Calculated properties

Calculations on TiPdPb (P-4m2) with r2SCAN yield an energy of formation of -0.3 eV/atom.
Calculations on LuGaO₃ (P6₃cm) with HSE06 yield an energy of formation of -2.8 eV/atom.
With r2SCAN+U, we obtain for VO(AsO₄) (Pnma) an energy of formation of -1.8 eV/atom.
Calculations on Cr₂O₅ (C2/c) with r2SCAN yield an energy of formation of -1.7 eV/atom.